First-principles data

r²SCAN run on GaNi₂Mg (110) (No. 225), 4.1 Å thin film finished: mean distance to the nearest neighbour = 2.466 Å, distance between the film's outermost nuclei = 2.975 Å, shortest distance between two atoms = 2.437 Å
rev-vdW-DF2 run on CrCl3 (C2/m), sheet, 2 layers finished: mean distance to the nearest neighbour = 2.342 Å, height between the outermost atoms = 8.446 Å, mean spacing of the layers = 5.776 Å
PBEsol run on NiRhAs (100) (No. 129), 3.6 Å thin film finished: work function = 4.88 eV
r²SCAN run on AlGaPAs (No. 25), neutral phosphorus vacancy (site 2 of 3), 24 atoms per supercell, pure elements as reference (remark: doubtful: the cells may differ in a second way, such as a distortion that only some of them made, so their differences needn't come from the stated change) finished: formation energy = 3.85 eV
PBEsol run on Fe (elemental iron) (No. 225), (111) facet, 15.7 Å thin film (remark: doubtful) finished: mean distance to the nearest neighbour = 2.370 Å, distance between the film's outermost nuclei = 13.62 Å, shortest distance between two atoms = 2.339 Å
GLLB-SC run on Si₃GeSn₂ (100) (No. 119), d_slab = 4.1 Å, hydrogen termination finished: computed smallest direct gap = 2.255 eV
r2SCAN+rVV10 run on 1T-hafnium(IV) sulfide (No. 164), ultrathin sheet, number of layers: 1 finished: electron affinity = 5.13 eV
LAK run on BN (boron nitride), ultrathin sheet finished: electron affinity = 0.99 eV
PET-MAD-S 1.6 (machine-learned potential) run on InAlP2 (Cm) finished: bulk modulus = 71 GPa
rev-vdW-DF2 run on Ti₂ZrN₃ (010) (No. 71), 8.8 Å thin film finished: work function = 2.91 eV
PBE run on Ti₃ZrO₈ (No. 1), neutral oxygen vacancy (site 8 of 8), 24 atoms per supercell, pure elements as reference finished: formation energy = 5.25 eV
PBEsol run on Al₂Ni (001) (No. 71), 4.0 Å thin film finished: work function = 4.18 eV
SevenNet-l3i5 (machine-learned potential) run on Zn₃STe₂ (No. 119) finished: elastic constant C44 = 31.66 GPa, Poisson's ratio (Hill average) = 0.316, longitudinal speed of sound in a polycrystal = 3.999 km/s, transverse speed of sound in a polycrystal = 2.074 km/s, elastic Debye temperature = 232.4 K
HSE03 run on Pb3STe2 (P-3m1) finished: computed smallest direct gap = 1.029 eV
PBE run on B₂NP (11-20) (No. 160), 7.2 Å thin film finished: computed band gap = 0.17 eV
PBEsol run on PbFCl-type samarium oxide chloride (100), 3.9 Å thin film (remark: doubtful: differences from other cells or methods may come from unequal k-meshes, smearings or other settings) finished: largest spin moment on one atom = 4.934 μB
MACE-MPA-0 (machine-learned potential) run on WZrN₂ (No. 174) finished: formation energy = -0.78 eV per atom
PBE+D3(BJ) run on Ga₅InPAs₅ (No. 156), arsenic-site sulfur (site 4 of 5), site fraction 1/15 (remark: doubtful: it includes the strain energy of another functional's geometry) finished: substitution energy = -0.08 eV
PBE run on Ru₂TaTi (100) (No. 51), 4.4 Å thin film finished: surface energy = 2.14 J/m²
r²SCAN run on Sc2AlGaO6 (R3) finished: hole mass (harmonic mean over directions) = 1.843 m_e
LDA run on MgNiO2 (R-3m), (11-20) surface, 9.0 Å film (remark: doubtful: it includes the strain energy of another functional's geometry) finished: surface energy = 2.32 J/m²
PBEsol run on NiPdCo (11-20) (No. 156), 7.8 Å thin film finished: density of states within about 0.2 eV of the Fermi level = 1.198 states/eV per atom, spin polarisation near the Fermi level = -72.30 %, largest spin moment on one atom = 1.999 μB
r²SCAN run on NiFeN (No. 123), neutral nickel vacancy, supercell of 24 atoms finished: density of states within about 0.4 eV of the Fermi level = 0.649 states/eV per atom, spin polarisation near the Fermi level = -19.27 %, net spin moment of the cell = 23.18 μB, largest spin moment on one atom = 2.838 μB
r²SCAN run on Sn3PtSe4S4 (C2/m) (remark: doubtful: it includes the strain energy of another functional's geometry) finished: energy of mixing from Sn3PtS8 and Sn3PtSe8 in the R-3m structure = 10.19 meV/atom